DFT results

| formula | case | method | remark | Fermi level, counted upwards from the conduction band minimum, at which the ion takes two electrons and parts into a neutral O vacancy and a distant ion (charge +1) [eV] |
|---|---|---|---|---|
| Cl on O's site in amorphous Ga-Zn oxide (Ga:Zn = 1:5) | at an O site originally bonded to Ga at 1.80 Å, Ga at 1.82 Å, Zn at 1.96 Å | HSE06 (relaxed in HSE06) | a learned potential made the glass; not checked against measurements; one site in one model; includes a lasting rearrangement of the glass | 0.46 |
| F_O in amorphous In-Zn oxide (In:Zn = 1:2) | O site, first shell in the undefected cell: 2 Zn at 1.95, 2.03 Å + 2 In at 2.12, 2.51 Å | DD-PBE0 | a learned potential made the glass; not checked against measurements; one site in one model | 0.32 |
| fluorine substituting for oxygen in amorphous indium gallium zinc oxide (In:Ga:Zn = 1:1:2) | O site with initial bond lengths O–Zn = 1.93, 2.01, 2.11 Å and O–In = 2.08 Å | HISS | a learned potential made the glass; not checked against measurements; one site in one model; includes a lasting rearrangement of the glass | -0.30 |
| fluorine substituting for oxygen in amorphous indium gallium zinc oxide (In:Ga:Zn = 2:1:1) | O site, first shell in the undefected cell: 2 Zn at 1.91, 1.95 Å + 2 In at 2.18, 2.28 Å | DFT-HSE06 | a learned potential made the glass; not checked against measurements; one site in one model | 0.83 |
| chlorine substituting for oxygen in amorphous indium gallium zinc oxide (In:Ga:Zn = 2:3:1) | at an O position whose bonds measured 1.85 and 2.02 Å to Ga and 2.09 Å to In before the defect was introduced | HISS | a learned potential made the glass; not checked against measurements; one site in one model | 0.21 |
| F on O's site in amorphous InGaZnO4 (cooled at 3 K/ps) | at an O site originally bonded to Ga at 1.84 Å, In at 2.06 Å, In at 2.12 Å | HISS | a learned potential made the glass; not checked against measurements; one site in one model | 0.32 |
| chlorine substituting for oxygen in amorphous indium gallium zinc oxide (In:Ga:Zn = 1:4:1) | O site originally coordinated by Ga (1.82 Å), Zn (1.96 Å) and In (2.08 Å) | DFT-r2SCAN | a learned potential made the glass; not checked against measurements; one site in one model | 0.40 |
| substitutional F at the O site in amorphous Ga2O3 | 4-fold O site, pre-defect Ga–O distances 1.86/1.94/2.05/2.08 Å | DFT-r2SCAN | a learned potential made the glass; not checked against measurements; one site in one model; a lower form of another sort isn't counted | -0.22 |